{"formula": "amorphous In-Ga-O with In:Ga = 2:1", "case": "In atom (bonded to 6 O; 2.66 Å from the defect) at interstitial H (charge +1; as a hydroxyl; nearest metals Ga at 2.2 Å, Ga at 2.5 Å, In at 2.7 Å, In at 2.8 Å and Ga at 2.8 Å)", "xc": "LAK on r2SCAN geometries", "remark": "such values missed their lab check, which had only other elements; a learned potential made the glass", "¹¹⁵In nuclear quadrupole coupling constant (C_Q) [MHz]": 217}
{"formula": "amorphous In-Zn oxide (In:Zn = 5:1)", "case": "In atom (bonded to 5 O; 3.47 Å from the defect) at an O vacancy holding two H (charge 0; as two H on metals; the missing O was bonded to 3 In; nearest metals In at 1.8 Å, In at 2.3 Å, In at 2.4 Å, In at 3.1 Å and In at 3.3 Å)", "xc": "LAK on r2SCAN geometries", "remark": "such values missed their lab check, which had only other elements; a learned potential made the glass", "¹¹⁵In nuclear quadrupole coupling constant (C_Q) [MHz]": -131}
{"formula": "a-In2O3", "case": "In atom (bonded to 4 O; to 5 O without the defect; 2.51 Å from the defect) at an O vacancy (charge +2; the missing O was bonded to 4 In; nearest metals In at 2.3 Å, In at 2.5 Å, In at 2.5 Å, In at 2.7 Å and In at 3.7 Å)", "xc": "HSE06 on r2SCAN geometries", "remark": "such values missed their lab check, which had only other elements; a learned potential made the glass", "¹¹⁵In nuclear quadrupole coupling constant (C_Q) [MHz]": -198}
{"formula": "amorphous In-Zn-O with In:Zn = 2:1", "case": "In atom (neighbours O at 2.08, 2.10, 2.11, 2.14 and 2.63 Å; H at 1.98 Å; nearest metal In at 3.31 Å; 1.98 Å from the defect) at an O vacancy holding two H (charge +2; as one H on metal and a hydroxyl; the missing O was bonded to 3 In and 1 Zn; nearest metals In at 2.1 Å, In at 2.1 Å, In at 2.6 Å, Zn at 2.9 Å and In at 3.2 Å)", "xc": "HSE06 on r2SCAN geometries", "remark": "such values missed their lab check, which had only other elements; a learned potential made the glass", "¹¹⁵In nuclear quadrupole coupling constant (C_Q) [MHz]": 208, "EFG asymmetry parameter η": 0.79}